Calculated properties

PBE+D3(BJ) run on ScNbSe₄ (space group No. 187), (0001) biaxial strain, ε = +2.4% (remark: doubtful) finished: energy relative to the unstrained structure = 9.612 meV/atom
vdW-DF-C09 run on GaAl2B3N6 (space group Cm), -0.75% uniaxial strain along [010] finished: energy relative to the unstrained structure = 0.981 meV/atom, uniaxial stress (+ tensile, − compressive) = -4.686 GPa
PBEsol run on WMoO₆ (space group No. 4), (001) biaxial strain, ε = -1% finished: energy relative to the unstrained structure = 0.336 meV/atom, average in-plane normal stress (+ tensile, − compressive) = -0.400 GPa
PBE run on Hf₃S₅Te, ultrathin sheet, ε_biax = +1.5% in plane finished: energy relative to the unstrained structure = 4.222 meV/atom, mean normal membrane stress (tension positive) = 1.225 N/m
PET-OMAD-S (machine-learned potential) run on Ti2NF2Cl (space group Pmmm), -1% uniaxial strain along [010] finished: energy relative to the unstrained structure = 1.442 meV/atom, uniaxial stress (+ tensile, − compressive) = -3.451 GPa
PBE+D3 run on cubic CeO₂, uniaxial [111] strain of +1.5% finished: energy relative to the unstrained structure = 1.282 meV/atom, uniaxial stress (+ tensile, − compressive) = 2.044 GPa
SevenNet-l3i5 (machine-learned potential) run on Cu2CdSnTe2S2 (space group Fmm2), +3% biaxial strain in the (001) plane, other dimensions held finished: energy relative to the unstrained structure = 15.44 meV/atom, average in-plane normal stress (+ tensile, − compressive) = 2.948 GPa
GFN1-xTB (tight binding) run on Ga₃AlN₄ (space group No. 6), [010]–[001] shear strain: +3% finished: energy relative to the unstrained structure = 1.960 meV/atom, stress in shear = 1.633 GPa
SevenNet-l3i5 (machine-learned potential) run on β-Y₂Si₂O₇, (100) biaxial strain, ε = -2% finished: energy relative to the unstrained structure = 6.420 meV/atom, average in-plane normal stress (+ tensile, − compressive) = -3.822 GPa
non-SCC DFTB (tight binding) run on SiO₂ (space group No. 33), uniaxial [001] strain of +1.5% finished: energy relative to the unstrained structure = 0.661 meV/atom, uniaxial stress (+ tensile, − compressive) = 1.044 GPa
r2SCAN run on CdZnSn₄O₁₀ (space group No. 38), (010) plane strained biaxially by +2%, remaining dimensions unchanged finished: energy relative to the unstrained structure = 11.13 meV/atom, average in-plane normal stress (+ tensile, − compressive) = 6.621 GPa
r2SCAN run on CaHgOS (space group No. 186), (0001) biaxial strain, ε = +0.8% finished: energy relative to the unstrained structure = 0.888 meV/atom, average in-plane normal stress (+ tensile, − compressive) = 0.892 GPa
PET-OMat-S (machine-learned potential) run on NiZnAl₂ (space group No. 11), (010) plane strained biaxially by +2%, remaining dimensions unchanged finished: energy relative to the unstrained structure = 8.883 meV/atom, average in-plane normal stress (+ tensile, − compressive) = 4.769 GPa
PBEsol run on β-Ga₂O₃ (space group No. 12), (010) biaxial strain, ε = -0.75% finished: energy relative to the unstrained structure = 1.452 meV/atom, average in-plane normal stress (+ tensile, − compressive) = -2.629 GPa
MACE-MPA-0 (machine-learned potential) run on TlTe (space group No. 140), (100) biaxial strain, ε = +2% finished: energy relative to the unstrained structure = 2.839 meV/atom, average in-plane normal stress (+ tensile, − compressive) = 0.613 GPa
PBEsol run on ZrSnSe₄ (space group No. 82), (110) biaxial strain, ε = +3% finished: energy relative to the unstrained structure = 4.476 meV/atom, average in-plane normal stress (+ tensile, − compressive) = 0.885 GPa